Simulation summary

| Formula | System | Method | Remark | Al 2p3/2 core ionization energy (relative to the vacuum level of the surface with no adsorbate, calibrated using one experimental peak) [eV] |
|---|---|---|---|---|
| amorphous Al2O3 with 7.2 OH per nm² | surface Al atom (bonded to 5 O, and to N of the adsorbate; 1.8 Å below the adsorbate-free surface's top heavy atom) beside intact adsorbed SiH(NMe2)3, coverage 0.90 per nm² | r2SCAN ΔSCF on r2SCAN+rVV10 geometries | its lab check passed, but had no case like this; one small patch, and a learned potential made the glass; the surface is metastable, as it has a lower form; its calibration, in a metal, may not carry over | 79.84 |